DFT results

* monoclinic HfO2 (P21/c), Al on Hf's site next to Zr on Hf's site, charge 0, spin 1/2, about C1 symmetry, nucleus: Al with 6 O at 1.85 to 2.12 Å, part of the defect, 2.12 Å from the atom with the most spin: r2SCAN on HSE06 geometries (remark: a lower, rearranged state exists; the isotropic part lacks core polarization) ²⁷Al Fermi contact coupling A_iso -15.0 MHz, ²⁷Al dipolar hyperfine coupling b (A∥ = a_iso + 2b) 0.66 MHz
* sapphire (alumina), La_Al–F_O, charge 0, spin 1/2, about C1 symmetry, nucleus: Al with 5 O at 1.78 to 2.07 Å, 2.79 Å from the atom with the most spin: r2SCAN on HSE06 geometries (remark: this charge is never the stable one; the isotropic part lacks core polarization) ²⁷Al Fermi contact coupling A_iso 58.2 MHz, ²⁷Al dipolar hyperfine coupling b (A∥ = a_iso + 2b) 4.70 MHz
* wurtzite AlN (P63mc), Ca on Al's site next to Zn on Al's site, charge 0, spin 1, about C1 symmetry, nucleus: Al with 4 N at 1.86 to 1.90 Å, 1.9 Å from the atom with the most spin, the lower in isotropic coupling's size of 2 such: HSE (remark: the isotropic part lacks core polarization) ²⁷Al Fermi contact coupling A_iso -13.4 MHz, ²⁷Al dipolar hyperfine coupling b (A∥ = a_iso + 2b) 0.48 MHz
* ordered Hf0.5Zr0.5O2 (No. 7), Ti_Hf–Al_Hf, polar orthorhombic phase, Hf and Zr in alternate (001) planes, charge 0, spin 1/2, about C1 symmetry, nucleus: Al with 6 O at 1.87 to 2.02 Å, part of the defect, 1.87 Å from the atom with the most spin: HSE (remark: a lower, rearranged state exists; the isotropic part lacks core polarization) ²⁷Al Fermi contact coupling A_iso -31.0 MHz, ²⁷Al dipolar hyperfine coupling b (A∥ = a_iso + 2b) 1.23 MHz